Computed values

* hafnium in P6$_{3}$/mmc, No. 194, fluorine interstitial (F$_{\mathrm{i}}$), most favorable site, F 6-fold coordinated to Hf, μ_F referenced to HF consumed and H$_{2}$ formed: r²SCAN+rVV10 on rescaled r²SCAN geometries (remark: not checked against measurements) solution energy (without zero-point energy) -1.20 eV, solution energy (with zero-point energy from r2SCAN) -1.27 eV
* clean (0001) surface of cobalt, Al atom (in CH3Al; bonded to C, and to 3 Co of the surface) of reacted AlHMe2 (split into CH3Al (on Co), H (on Co) and CH3 (on Co)), areal coverage of 1.19 per square nanometer: RPBE ΔSCF on r²SCAN+rVV10 geometries (remark: not checked against measurements; other products may be lower) core-level Al 2p3/2 binding-energy shift (relative to Al bonded to H and 2 C in gaseous AlHMe2, after adding the adsorbate-free surface's work function) -2.46 eV